| formula | case | method | remark | deviation of the cation interplanar spacing d_1,2 from its bulk value (planes indexed from the higher-vacuum-level surface) [%] | deviation of the cation interplanar spacing d_2,3 from its bulk value (planes indexed from the higher-vacuum-level surface) [%] |
|---|---|---|---|---|---|
| a free-standing (010) film of 3 cation layers cut from polar orthorhombic (Pca21) Hf0.5Zr0.5O2 | polar axis c, Hf and Zr in alternate planes, bare | r2SCAN+rVV10 | this method missed its lab check; it may have no barrier to the lower form; only metastable | -0.9 | -1.9 |